{"formula": "the reaction MoO2Br2(g) + 3 SiH4(g) → Mo(s) + SiBr2(g) + 2 SiO(g) + 6 H2(g)", "xc": "rev-vdW-DF2", "remark": "this method missed its lab check, putting depositions too far uphill", "electronic reaction energy [eV]": 3.03, "reaction free energy with each gas at 1 bar (200 °C) [eV]": -0.24, "reaction free energy with each gas at 1 bar (300 °C) [eV]": -0.86, "reaction free energy with each gas at 1 bar (400 °C) [eV]": -1.49}
{"formula": "decomposition of Ru(PF₃)₅(g) into Ru(s) and 5 PF₃(g)", "xc": "r²SCAN+rVV10//rev-vdW-DF2", "remark": "this method missed its lab check, putting depositions too far uphill", "electronic reaction energy [eV]": 3.52, "reaction free energy with each gas at 1 bar (200 °C) [eV]": 0.06, "reaction free energy with each gas at 1 bar (300 °C) [eV]": -0.59, "reaction free energy with each gas at 1 bar (400 °C) [eV]": -1.22}
{"formula": "reaction Rh(CH2CHCH2)(CO)2(g) + 1/4 N2H4(g) → Rh(s) + CH3CHCH2(g) + 2 CO(g) + 1/4 N2(g)", "xc": "RPBE//rev-vdW-DF2", "remark": "this method missed its lab check, putting depositions too far uphill", "electronic reaction energy [eV]": 0.66, "reaction free energy with each gas at 1 bar (200 °C) [eV]": -0.83, "reaction free energy with each gas at 1 bar (300 °C) [eV]": -1.11, "reaction free energy with each gas at 1 bar (400 °C) [eV]": -1.39}
{"formula": "the reaction Ir(CH2CHCHCH2)Cp(g) + 47/2 N2O(g) → Ir(s) + 9 CO2(g) + 47/2 N2(g) + 11/2 H2O(g)", "xc": "r²SCAN+rVV10//rev-vdW-DF2", "remark": "this method missed its lab check, putting depositions too far uphill", "electronic reaction energy [eV]": -59.82, "reaction free energy with each gas at 1 bar (200 °C) [eV]": -70.48, "reaction free energy with each gas at 1 bar (300 °C) [eV]": -72.50, "reaction free energy with each gas at 1 bar (400 °C) [eV]": -74.55}